{"compound": "adsorbate-free Mo(110)", "system": "C atom (bonded to H, C and S, and to Mo of the surface) of intact adsorbed thiophene, adsorption density 0.89 nm⁻²", "method": "r2SCAN ΔSCF on r2SCAN+rVV10 geometries", "remark": "its lab check passed, but had no case like this; at best metastable, as a reacted form is lower", "core-level C 1s binding energy (from the Fermi level, calibrated to one measured line) [eV]": 284.14}
{"compound": "low-cristobalite SiO₂ (101) facet terminated by single silanols at 4.9/nm²", "system": "N atom (in C10H31N5Ta; bonded to H, 2 C and Ta) of reacted Ta(NMe2)5 (turned into C10H31N5Ta (with H from the slab, on O)), adsorption density 0.61 nm⁻²", "method": "r2SCAN ΔSCF on r2SCAN+rVV10 geometries", "remark": "its lab check passed, but had no case like this; other products may be lower", "core-level N 1s binding energy (from the vacuum level of the adsorbate-free surface, calibrated to one measured line) [eV]": 405.12}
{"compound": "wurtzite aluminum nitride", "space_group": "#186", "system": "N self-interstitial adjacent to the N self-interstitial (Nᵢ–Nᵢ), global-minimum configuration found for each charge state", "method": "DD-r2SCAN", "remark": "not checked against measurements", "transition level above valence band (+2/+1) [eV]": 2.47, "pressure coefficient of the transition level's height above the valence band (+2/+1) [meV/GPa]": 0, "pressure coefficient of the transition level's depth below the conduction band (+2/+1) [meV/GPa]": 44}
{"compound": "electron-attachment-induced cleavage of vapor-phase IrO₂Br into neutral IrO₂ and the atomic bromine anion", "method": "B2GP-PLYP-D3(BJ)//ωB97X-D3(BJ)", "remark": "not checked against measurements", "thermochemical threshold energy at 0 K [eV]": -0.09}
{"compound": "HfZrO₄ (HZO)", "space_group": "#7", "system": "Y atom occupying a Zr lattice site adjacent to a H interstitial (Y_Zr–Hᵢ), polar orthorhombic phase, Hf and Zr in alternate (001) planes, charge 0, atom: Y with 7 O at 2.15 to 2.41 Å and 1 H at 2.42 Å, part of the defect", "method": "r2SCAN meta-GGA", "Bader charge of Y (ground state) [e]": 2.23}
{"compound": "the reaction CH3CH* → CH3* + CH* on Ni/Si-terminated NiSi(010) (axes b < a < c)", "method": "harmonic transition-state theory on optB88-vdW//rev-vdW-DF2", "remark": "the same calculation in rev-vdW-DF2 missed its lab check on barriers; the surface itself rearranges", "log10 of the forward rate constant in s⁻¹ (200 °C)": -4.7, "log10 of the forward rate constant in s⁻¹ (300 °C)": -1.6, "log10 of the forward rate constant in s⁻¹ (400 °C)": 0.6, "log10 of the backward rate constant in s⁻¹ (300 °C, per site at unit coverages)": -3.4}
{"compound": "SiH2(NHtBu)2 adsorbed on TiN(111), with a full layer of O in the places of the next N", "system": "coverage 0.68 per nm², reacted: its Si on 1 O, rearranged, and in the adsorbate 1 Si-H bond opened and 1 N-H bond formed", "method": "vdW-DF2", "remark": "not checked against measurements; an idealized termination; other products may be lower", "reactive adsorption energy from the gas (negative if exothermic) [eV]": -1.93}
{"compound": "amorphous In-Ga-Zn oxide (In:Ga:Zn = 4:2:3)", "system": "In atom (neighbours O at 2.05, 2.16, 2.16, 2.21 and 2.38 Å; nearest metal Zn at 3.19 Å; 2.38 Å from the defect) at an O vacancy (charge +2; the missing O was bonded to 3 In and 1 Ga; nearest metals In at 2.0 Å, In at 2.4 Å, In at 2.7 Å, Ga at 2.9 Å and In at 3.2 Å)", "method": "HSE06 ΔSCF on r2SCAN geometries", "remark": "not checked against measurements; a learned potential made the glass; without the cell's charged background, about 0.2 eV higher per unit of positive charge", "core-level In 3d binding-energy shift (relative to its element's mean in the defect-free film) [eV]": 0.54}
{"compound": "electron-impact ion-pair formation from gas-phase WHF₃ giving WHF₂⁺ and F⁻", "method": "B2GP-PLYP-D3(BJ)//ωB97X-D3(BJ)", "remark": "not checked against measurements", "thermochemical threshold energy at 0 K [eV]": 10.38}
{"compound": "gaseous CHF2", "system": "name: difluoromethyl radical", "method": "binary-encounter-Bethe (BEB) theory on Hartree-Fock orbitals with an ωB97M-V threshold", "remark": "not checked against measurements", "total electron-impact ionization cross section at 10 eV [Å²]": 0.00269, "total electron-impact ionization cross section at 12 eV [Å²]": 0.0931, "total electron-impact ionization cross section at 15 eV [Å²]": 0.223, "total electron-impact ionization cross section at 20 eV [Å²]": 0.533, "total electron-impact ionization cross section at 30 eV [Å²]": 1.65, "total electron-impact ionization cross section at 50 eV [Å²]": 3.02}
{"compound": "Ca-substituted polar orthorhombic ZrO₂ with Ca on 3.12% of cation sites, having compensating vacancies on 1.56% and uncompensated vacancies on 1.56% of its O sites", "system": "at zero stress, single quasirandom Zr₃₁CaO₆₂ supercell without domain walls, tensor axes: 1 long axis, 3 along P (P = 0 in fluorite)", "method": "r2SCAN meta-GGA", "remark": "not checked against measurements", "elastic constant C44 [GPa]": 79, "elastic constant C55 [GPa]": 74, "elastic constant C66 [GPa]": 106}
{"compound": "adsorbate-free Ru(0001)", "system": "surface Ru atom (bonded to H and 9 Ru, and to C of the adsorbate; level with the adsorbate-free surface's top heavy atom) beside reacted tricarbonyl(2,3-dimethylbutadiene)ruthenium (split into C8H10O2Ru (on Ru) and CO (on Ru)), adsorption density 0.99 nm⁻²", "method": "r2SCAN+rVV10", "remark": "other products may be lower", "bond length Ru-H [Å]": 1.92, "shortest bond length Ru-Ru [Å]": 2.58, "longest bond length Ru-Ru [Å]": 2.74, "bond length Ru-C (to the adsorbate) [Å]": 2.27}
{"compound": "Zn-Hf co-doped wurtzite GaN with 16.7% Zn and 16.7% Hf on the cation sites", "system": "0 GPa, Ga₃₂Zn₈Hf₈N₄₈ quasirandom supercell, single configuration", "method": "r2SCAN+rVV10", "effective coordination number of Ga": 3.9, "mean bond length of Ga [Å]": 1.951, "effective coordination number of Zn": 3.9, "mean bond length of Zn [Å]": 2.034, "effective coordination number of Hf": 4.0, "mean bond length of Hf [Å]": 2.043}
{"compound": "aqueous equilibrium [Ce(H2O)8]³⁺ + C10H12N2O8⁴⁻ ⇌ [Ce(C10H12N2O8)(H2O)2]⁻ + 6 H2O", "system": "ligand, in any protonation state: ethylenediaminetetraacetate", "method": "PBE0-D3(BJ)/SMD//B3LYP-D4 with no outer waters", "remark": "the same calculation in ωB97M-V/SMD missed its lab check; the method's mean absolute error on like measurements is 8.8 log units", "log10 of the binding constant at 25 °C": 44.7}
{"compound": "pristine InP (110) facet", "system": "C atom (in C3H9Si; bonded to 3 H and Si; one of 3 alike) of the adsorbed product of the step SiMe3(NMe2) → SiMe3* + NMe2*, adsorption density 0.68 nm⁻²", "method": "r2SCAN ΔSCF on r2SCAN+rVV10 geometries", "remark": "not checked against measurements; the product may have lower forms", "core-level C 1s binding-energy shift (relative to C bonded to 3 H and Si in gaseous SiMe3(NMe2)) [eV]": -0.83, "initial-state part of the C 1s shift (relative to C bonded to 3 H and Si in gaseous SiMe3(NMe2)) [eV]": 0.78, "final-state (screening) part of the C 1s shift (relative to C bonded to 3 H and Si in gaseous SiMe3(NMe2)) [eV]": -1.61}
{"compound": "the gas-phase dissociation Rh(EtCp)⁻ → Rh⁻ + EtCp", "method": "ωB97M-V//ωB97X-D3(BJ)", "remark": "not checked against measurements; an atom's spin-orbit lowering may be too small", "dissociation energy at 0 K [eV]": 2.74}
{"compound": "β-Si₃N₄(0001) slab with coverages of 6.0 nm⁻² for Si-H and 6.0 nm⁻² for NH", "system": "reaction N-H* + SiMe3(NMe2) → N-SiMe3* + HNMe2 (SiMe3(NMe2) = (dimethylamino)trimethylsilane), simulation cell cross-section 1.50 nm²", "method": "HSE06-D3(BJ)//r2SCAN+rVV10", "remark": "not checked against measurements", "reaction energy (from the separated reactants to the adsorbed products) [eV]": -0.31, "reaction energy (from the separated reactants to the separated products) [eV]": 0.07, "desorption energy of the gaseous product [eV]": 0.38}
{"compound": "a parallel bilayer of H-MoTe2 sliding from AbA BcB to AbA CaC stacking", "system": "under a vertical pressure of 8 GPa, sites lettered from the bottom, anions in capitals", "method": "DFT-LDA", "remark": "the same calculation in r2SCAN+rVV10 missed its lab check", "width of a shear domain wall (Frenkel-Kontorova model) [nm]": 1.54}
{"compound": "HfCp(NMe2)3 adsorbed on fluorinated β-Ga2O3(010), with 2.9 terminal F and 8.7 bridging F per nm²", "system": "adsorbed as the whole molecule, 0.73 per square nanometre", "method": "HSE06-D3//r2SCAN+rVV10", "remark": "not checked against measurements; the surface is metastable, as it has a lower form", "adsorption energy (negative if bound) [eV]": -3.16}
{"compound": "amorphous In-Ga oxide (In:Ga = 2:1)", "system": "In atom (bonded to 6 O at 2.10 to 2.56 Å), defect-free, quenched sample 2", "method": "r2SCAN meta-GGA", "remark": "such values missed their lab check, which had only other elements; a learned potential made the glass", "quadrupole coupling C_Q of ¹¹⁵In [MHz]": 103, "field-gradient asymmetry η": 0.58}
{"compound": "amorphous InGaZnO_x (In/Ga/Zn molar ratio 1/1/4)", "system": "O atom (of a hydroxyl; neighbours Zn at 2.07 Å (which has 4 O), In at 2.22 Å (5 O); H at 0.998 Å; 1.0 Å from the defect) at interstitial H (charge +1; as a hydroxyl; nearest metals Zn at 2.5 Å, In at 2.6 Å, Ga at 2.7 Å, In at 2.8 Å and Zn at 2.9 Å)", "method": "r2SCAN ΔSCF", "remark": "a learned potential made the glass; without the cell's charged background, about 0.2 eV higher per unit of positive charge", "core-level O 1s binding-energy shift (relative to its element's mean in the defect-free film) [eV]": 0.24}
{"compound": "gas-phase reaction Hf(CH3)2Cp2 + SiH3NHSiH3 → Hf(N(SiH3)2)(CH3)2Cp + CpH", "system": "second reactant: a molecular model of an imide bridge; surface modeled: silicon nitride", "method": "PW6B95-D3(BJ)//ωB97X-D3(BJ)", "remark": "not checked against measurements", "activation enthalpy at 298 K (from separated reactants, singlet path) [kJ/mol]": 123.2}
{"compound": "the aqueous reaction HCl + Si(OH)3(OSiF3) → SiF3Cl + Si(OH)4", "system": "undissociated molecules at 1 mol/L in pure water, no explicit solvent", "method": "DLPNO-CCSD(T)/CBS//B3LYP-D4 plus ωB97M-V/SMD solvation", "remark": "checked against only a few measurements", "Gibbs energy of reaction at 25 °C [kJ/mol]": 33.9}
{"compound": "reaction Ir(cod)* → Ir(cyclo[CCH2CH2CHCHCH2CH2CH])* + H* on Ir(211)", "system": "cod: 1,5-cyclooctadiene", "method": "harmonic transition-state theory on RPBE//rev-vdW-DF2", "log10 of the forward rate constant in s⁻¹ (200 °C)": 11.1, "log10 of the forward rate constant in s⁻¹ (300 °C)": 11.4, "log10 of the forward rate constant in s⁻¹ (400 °C)": 11.6, "log10 of the backward rate constant in s⁻¹ (300 °C, per site at unit coverages)": 6.0}